Simulation summary

r²SCAN+D3(BJ) predicts that an antimony-on-selenium substitution (Sb_Se) (site 3 of 4) in Cd5HgSe6 (R3) (site fraction 1/12) has a ΔE_sub of 2.5 eV.
MS-B86bl gives a germanium-on-carbon substitution (Ge_C) in Hf4SiC2 (P21/m) (site fraction 1/8) (remark: doubtful: it includes the strain energy of another functional's geometry) a ΔE_sub of 2.3 eV.
PET-OMAD-S (machine-learned potential) gives a gold-on-iridium substitution (Au_Ir) in V2Ru3Ir3 (P-6m2) (site fraction 1/9) a ΔE_sub of 1.2 eV.
PET-MAD-S 1.6 (machine-learned potential) gives Cd substituting for Ga (site 2 of 3) in Ca2Ir3ZnGa4 (P-4m2) (1 in 16) a ΔE_sub of 1.5 eV.
PBEsol gives a bismuth-on-tellurium substitution (Bi_Te) (site 3 of 4) in Mg3Cd3S2Te4 (P1) (site fraction 1/12) (remark: doubtful) a ΔE_sub of 2.1 eV.
PET-OMat-S (machine-learned potential) gives a copper-on-germanium substitution (Cu_Ge) in Pd7AlGe2 (I4/mmm) (site fraction 1/6) a ΔE_sub of 1.8 eV.
r²SCAN predicts that an indium-on-gallium substitution (In_Ga) (4-fold site) in Ca2Ag4ZnGa3 (C222) (site fraction 1/9) has a ΔE_sub of 0.0 eV.
HSE06+D3(BJ) predicts that a phosphorus-on-selenium substitution (P_Se) (site 1 of 5) in HfSSe (P1) (site fraction 1/10) (remark: doubtful: it includes the strain energy of another functional's geometry) has a ΔE_sub of 2.6 eV.
PBEsol gives a sulfur-on-chlorine substitution (S_Cl) in K2MgCl2I2 (I4/mmm) (site fraction 1/10) a ΔE_sub of 2.7 eV.
r²SCAN+D4 gives a tellurium-on-antimony substitution (Te_Sb) (site 4 of 4) in In3AlSb4 (R3m) (site fraction 1/16) (remark: doubtful) a ΔE_sub of 0.2 eV.
r²SCAN+D3(BJ) predicts that Ta substituting for Hf (site 1 of 3) in Hf3SnO8 (P2) (1 in 6) has a ΔE_sub of 3.2 eV.
MACE-MPA-0 (machine-learned potential) gives Mn substituting for Ir in VIr3 (Pm-3m) (1 in 24) a ΔE_sub of 0.3 eV.
r²SCAN+SOC gives a vanadium-on-titanium substitution in TiNbCo6 (Fm-3m) (site fraction 1/4) a ΔE_sub of 0.4 eV.
PET-OMat-S (machine-learned potential) predicts that a titanium-on-tin substitution (Ti_Sn) in Cu2ZnSnS4 (I-42m) (site fraction 1/5) has a ΔE_sub of -2.3 eV.
HSE06 predicts that a gallium-on-zinc substitution (Ga_Zn) (next to 3 Pd) in Ba4PdCuZn2 (P-6m2) (site fraction 1/8) has a ΔE_sub of -0.3 eV.
WC gives a bismuth-on-tin substitution (Bi_Sn) (next to 2 Si and 2 Sn) in Sn4Ge3Si5 (Pm) (site fraction 1/8) (remark: doubtful: it includes the strain energy of another functional's geometry) a ΔE_sub of 0.7 eV.